DFT results

In8WSSe6 (P3m1), at 0.5 GPa / rVV10 / density of states within about 0.4 eV of the Fermi level 0.321 states/eV per atom
Mo1 N2 Ti1 (P-6, No. 174), uniaxial [1-100] strain of -1.5% / DFT-PBEsol / density of states within about 0.4 eV of the Fermi level 0.184 states/eV per atom / energy relative to the unstrained cell 3.085 meV/atom / uniaxial stress, positive in tension -6.274 GPa
Co2 La3 (R-3, No. 148) / DFT-PBEsol / density of states within about 0.4 eV of the Fermi level 1.025 states/eV per atom